Q: What does PBEsol give for WMnGa₂O₈ (0 1 0) in Cmmm (10.0 Å film)?
A: The ionization energy is 6.7 eV.

Task: estimate the optB86b-vdW result for AlInAsSb (1 1 0) in Pmn2₁ (3.7 Å film).
Answer: ionization energy 5.3 eV

Task: estimate the HSE12s result for a two-dimensional (2D) nanosheet of Y₂GeCl₂ in R-3m (1 layer).
Answer: ionization energy 4.5 eV

Q: What does HSE06 give for YSeO₃F (0 1 0) in P2₁/m (3.5 Å film)?
A: The ionization energy is 7.2 eV.

Q: What does r2SCAN+rVV10 give for the (1 0 0) face of NaIO₃ (sodium iodate) in Pnma (12.8 Å film)?
A: The ionization energy is 7.3 eV.

Task: estimate the r2SCAN result for the (11-20) face of In₂O₃ (indium oxide) in R-3 (5.5 Å film).
Answer: ionization energy 6.8 eV
In experiments on In2O3 (Ia-3), the ionisation energy is 8.15 eV.

Task: estimate the HSE06 result for the (001) surface of K2IrCl2Br4 in C2/m (17.5 Å film).
Answer: ionization energy 6.6 eV

Q: What does PBEsol give for InCdSbS (11-20) in R3m (4.4 Å film)?
A: The ionization energy is 5.3 eV.

Task: estimate the r2SCAN+D3(BJ)-ATM result for a two-dimensional (2D) nanosheet of ordered MoS₁.₅Te₀.₅ in C2/m (2 layers).
Answer: ionization energy 6.1 eV

Q: What does PBEsol give for AlIn₄P₂Sb₃ (0 1 0) in Cm (6.5 Å film)?
A: The ionization energy is 4.9 eV.

Task: estimate the r2SCAN+D3(BJ) result for ZnGePAs (0 1 0) in Cc (15.7 Å film).
Answer: ionization energy 5.3 eV

Task: estimate the HSE06+D3 result for a two-dimensional (2D) nanosheet of BiSb₃Se₄Te₂ in Cm (2 layers) (remark: doubtful).
Answer: ionization energy 5.7 eV

Task: estimate the HSE06 result for PdKCsH₂ (1 1 0) in I4mm (12.0 Å film).
Answer: ionization energy 3.2 eV

Q: What does r2SCAN give for the (11-20) surface of Pb3Sn2S2Se3 in R3m (6.3 Å film) (remark: doubtful: the cells may differ in a second way, such as a distortion that only some of them made, so their differences needn't come from the stated change)?
A: The ionization energy is 4.5 eV.

Q: What does TPSS give for a sheet of Sb4Se3Te3 (remark: doubtful)?
A: The ionization energy is 5.2 eV.

Task: estimate the HSE06 result for Ga₃InN₂As₂ (0 1 0) in Cm (5.4 Å film).
Answer: ionization energy 5.3 eV

Q: What does r2SCAN give for the (100) surface of Sr4PbSe5 in I4/m (4.9 Å film)?
A: The ionization energy is 4.3 eV.

Q: What does optB88-vdW give for ZnHg₂S₃ (0 1 0) in Cmc2₁ (7.0 Å film)?
A: The ionization energy is 5.9 eV.

Q: What does r2SCAN give for the (1 1 0) face of K₂Se₅ (potassium pentaselenide) in C2/m (12.3 Å film)?
A: The ionization energy is 3.8 eV.

Task: estimate the r2SCAN result for a two-dimensional (2D) nanosheet of WSTe in Pmma (3 layers).
Answer: ionization energy 5.0 eV

Task: estimate the HSE12s result for Ag₂SiTe₃ (0 1 0) in Cmc2₁ (11.4 Å film).
Answer: ionization energy 5.6 eV

Task: estimate the r2SCAN result for the (001) surface of Sr2Sn in Pnma (5.0 Å film).
Answer: ionization energy 1.9 eV

Task: estimate the PBEsol+D3(BJ) result for a two-dimensional (2D) nanosheet of AsSeCl (remark: doubtful).
Answer: ionization energy 5.7 eV

Task: estimate the LDA result for a two-dimensional (2D) nanosheet of TiZr₂S₆ in C2/m (1 layer).
Answer: ionization energy 6.4 eV